First-principles data

Al$_{3}$CrO$_{6}$ (R3, #146), (2-1-13) surface | r²SCAN | surface energy 2.1 J/m2
potarite (PdHg) (P4/mmm), (201) surface | r²SCAN | surface energy 1.0 J/m2
FeCo$_{2}$Si$_{3}$ (P2$_{1}$2$_{1}$2$_{1}$, #19), (010) surface | r²SCAN | surface energy 2.0 J/m2
BaSi$_{4}$O$_{9}$ (P-6c2, #188), (10-12) surface | r²SCAN | surface energy 1.2 J/m2
SrCa3P2I2 (R-3m), (10-14) surface | r²SCAN | surface energy 0.7 J/m2
BaCoGa6 (P4/mmm), (110) surface, no spin | GGA-PBEsol | surface energy 1.0 J/m2
LaCu$_{3}$S$_{3}$ (R-3, #148), (2-1-13) surface | r2SCAN+rVV10 | surface energy 0.6 J/m2
KCu2Au3 (P6/mmm), (11-21) surface | r2SCAN+rVV10 | surface energy 1.1 J/m2